Calculations on HP3-silicon disulfide with r²SCAN yield a density-of-states mass of the electrons of 0.54 mₑ, a density-of-states mass of the holes of 3.28 mₑ, an electrons' least distance to the next band, among the states near their edge of 1.15 eV, an electron mass in the lightest direction of 0.39 mₑ, an electron mass in the heaviest direction of 0.64 mₑ and a distance from the electrons' edge to the other spin's of 0.00 eV.

Calculations on Cu4CdZnSi2S8 (P-42m) with r2SCAN, without spin-orbit coupling, at 300 K yield a density-of-states mass of the electrons of 0.24 mₑ and a density-of-states mass of the holes of 2.03 mₑ.

With r²SCAN, we obtain for TaCu2TlS4 (No. 40) a density-of-states mass of the electrons of 3.32 mₑ, a density-of-states mass of the holes of 2.55 mₑ, an electrons' least distance to the next band, among the states near their edge of 0.00 eV, an electron mass in the lightest direction of 0.99 mₑ, an electron mass in the heaviest direction of 2.79 mₑ and a distance from the electrons' edge to the other spin's of 0.00 eV.

Calculations on half-Heusler PtScSb with r2SCAN, without spin-orbit coupling, at 300 K yield a density-of-states mass of the electrons of 2.84 mₑ and a density-of-states mass of the holes of 1.24 mₑ.

With r2SCAN+rVV10, we obtain for CaPrCrO4 (Cmc21) a density-of-states mass of the electrons of 1.10 mₑ, a density-of-states mass of the holes of 5.88 mₑ, an electrons' least distance to the next band, among the states near their edge of 0.29 eV, an electron mass in the lightest direction of 0.55 mₑ, an electron mass in the heaviest direction of 4.35 mₑ and a distance from the electrons' edge to the other spin's of 0.00 eV.

With r²SCAN, we obtain for SrSiN2 (No. 14) a density-of-states mass of the electrons of 0.46 mₑ, a density-of-states mass of the holes of 1.68 mₑ, an electrons' least distance to the next band, among the states near their edge of 0.49 eV, an electron mass in the lightest direction of 0.34 mₑ, an electron mass in the heaviest direction of 0.59 mₑ and a distance from the electrons' edge to the other spin's of 0.00 eV.

Calculations on Bi2Ge2Se5 (No. 164) with r²SCAN yield a density-of-states mass of the electrons of 0.19 mₑ, a density-of-states mass of the holes of 0.16 mₑ, a mean hole mass in r2SCAN of 0.16 mₑ, an electrons' least distance to the next band, among the states near their edge of 0.55 eV, an electron mass in the lightest direction of 0.15 mₑ and an electron mass in the heaviest direction of 0.45 mₑ.

Calculations on ZnCd3Se4 (No. 121) with r2SCAN+rVV10, without spin-orbit coupling, at 300 K yield a density-of-states mass of the electrons of 0.10 mₑ and a density-of-states mass of the holes of 1.74 mₑ.

With r2SCAN+rVV10, we obtain for NbNaO2F2 (No. 14) a density-of-states mass of the electrons of 7.50 mₑ, a density-of-states mass of the holes of 13.42 mₑ, an electrons' least distance to the next band, among the states near their edge of 0.00 eV, an electron mass in the lightest direction of 1.10 mₑ, a distance from the electrons' edge to the other spin's of 0.00 eV and an electrons' distance to the next band at their edge of 0.05 eV.

Calculations on SnNi16Si15O48 (No. 1) with r2SCAN+U, without spin-orbit coupling, at 300 K yield a density-of-states mass of the electrons of 10.45 mₑ and a density-of-states mass of the holes of 4.52 mₑ.

With r2SCAN+rVV10, we obtain for monoclinic indium tantalate a density-of-states mass of the electrons of 2.02 mₑ, a density-of-states mass of the holes of 4.19 mₑ, an electrons' least distance to the next band, among the states near their edge of 0.12 eV, an electron mass in the lightest direction of 0.72 mₑ, an electron mass in the heaviest direction of 2.64 mₑ and a distance from the electrons' edge to the other spin's of 0.00 eV.

Calculations on ScBiO4 (No. 13) with r2SCAN+rVV10 yield a density-of-states mass of the electrons of 0.44 mₑ, a density-of-states mass of the holes of 5.57 mₑ, an electrons' least distance to the next band, among the states near their edge of 1.43 eV, an electron mass in the lightest direction of 0.36 mₑ, an electron mass in the heaviest direction of 0.78 mₑ and a distance from the electrons' edge to the other spin's of 0.00 eV.

Calculations on HfBa2O4 (No. 139) with a calculation of effective masses (r2SCAN on HSE06's structure, without spin-orbit coupling) yield a density-of-states mass of the electrons of 0.56 mₑ, a density-of-states mass of the holes of 4.95 mₑ, a mean hole mass of 1.80 mₑ, an electrons' least distance to the next band, among the states near their edge of 0.15 eV, an electron mass in the lightest direction of 0.49 mₑ and an electron mass in the heaviest direction of 0.78 mₑ.

Calculations on α-germanium nitride with r2SCAN+rVV10 yield a density-of-states mass of the electrons of 0.26 mₑ, a density-of-states mass of the holes of 5.97 mₑ, an electrons' least distance to the next band, among the states near their edge of 1.54 eV, an electron mass in the lightest direction of 0.26 mₑ, an electron mass in the heaviest direction of 0.27 mₑ and a distance from the electrons' edge to the other spin's of 0.00 eV.

With r2SCAN, without spin-orbit coupling, at 300 K, we obtain for Sr16Rh8Ta7SbO48 (I4/m) a density-of-states mass of the electrons of 1.00 mₑ and a density-of-states mass of the holes of 7.58 mₑ.

Calculations on In2Si2O7 (C2/m) with r2SCAN+rVV10 yield a density-of-states mass of the electrons of 0.38 mₑ, a density-of-states mass of the holes of 12.96 mₑ, an electrons' least distance to the next band, among the states near their edge of 3.45 eV, an electron mass in the lightest direction of 0.37 mₑ, an electron mass in the heaviest direction of 0.43 mₑ and a distance from the electrons' edge to the other spin's of 0.00 eV.

With r2SCAN+rVV10, we obtain for Nd5As2O10Cl (No. 12) a density-of-states mass of the electrons of 0.79 mₑ, a density-of-states mass of the holes of 6.14 mₑ, an electrons' least distance to the next band, among the states near their edge of 0.30 eV, an electron mass in the lightest direction of 0.72 mₑ, an electron mass in the heaviest direction of 0.94 mₑ and a distance from the electrons' edge to the other spin's of 0.00 eV.

With r²SCAN, we obtain for Au2GeO3 (No. 19) a density-of-states mass of the electrons of 1.43 mₑ, a density-of-states mass of the holes of 4.13 mₑ, an electrons' least distance to the next band, among the states near their edge of 0.00 eV, an electron mass in the lightest direction of 0.48 mₑ, an electron mass in the heaviest direction of 5.14 mₑ and a distance from the electrons' edge to the other spin's of 0.00 eV.

With r²SCAN, we obtain for BeZnSi2N4 (No. 7) a density-of-states mass of the electrons of 0.40 mₑ, a density-of-states mass of the holes of 3.92 mₑ, an electrons' least distance to the next band, among the states near their edge of 0.99 eV, an electron mass in the lightest direction of 0.39 mₑ, an electron mass in the heaviest direction of 0.44 mₑ and a distance from the electrons' edge to the other spin's of 0.00 eV.

As measured, ZnSe (F-43m) has an electron mass of 0.14 m_e (zincblende, 300 K). With r2SCAN+rVV10, we obtain for zinc-blende ZnSe (F-43m) a density-of-states mass of the electrons of 0.13 mₑ, a density-of-states mass of the holes of 1.94 mₑ, an electrons' least distance to the next band, among the states near their edge of 4.27 eV, an electron mass in the lightest direction of 0.13 mₑ, an electron mass in the heaviest direction of 0.13 mₑ and a distance from the electrons' edge to the other spin's of 0.00 eV.

With r2SCAN+rVV10, we obtain for ZnMg2O3 (No. 164) a density-of-states mass of the electrons of 0.34 mₑ, a density-of-states mass of the holes of 4.45 mₑ, an electrons' least distance to the next band, among the states near their edge of 3.23 eV, an electron mass in the lightest direction of 0.34 mₑ, an electron mass in the heaviest direction of 0.35 mₑ and a distance from the electrons' edge to the other spin's of 0.00 eV.

Calculations on Zn4CaO5 (No. 156) with r²SCAN yield a density-of-states mass of the electrons of 0.39 mₑ, a density-of-states mass of the holes of 2.65 mₑ, an electrons' least distance to the next band, among the states near their edge of 0.58 eV, an electron mass in the lightest direction of 0.25 mₑ, an electron mass in the heaviest direction of 2.79 mₑ and a distance from the electrons' edge to the other spin's of 0.00 eV.

With a calculation of effective masses (r2SCAN on HSE06+D3's structure, without spin-orbit coupling), we obtain for orthorhombic copper zinc germanium sulfide a density-of-states mass of the electrons of 0.22 mₑ, a density-of-states mass of the holes of 1.13 mₑ, a mean hole mass of 0.89 mₑ, an electrons' least distance to the next band, among the states near their edge of 0.36 eV, an electron mass in the lightest direction of 0.21 mₑ and an electron mass in the heaviest direction of 0.28 mₑ.

Calculations on Be2CdS3 (No. 43) with r2SCAN+rVV10 yield a density-of-states mass of the electrons of 0.44 mₑ, a density-of-states mass of the holes of 1.40 mₑ, an electrons' least distance to the next band, among the states near their edge of 0.24 eV, an electron mass in the lightest direction of 0.33 mₑ, an electron mass in the heaviest direction of 0.72 mₑ and a distance from the electrons' edge to the other spin's of 0.00 eV.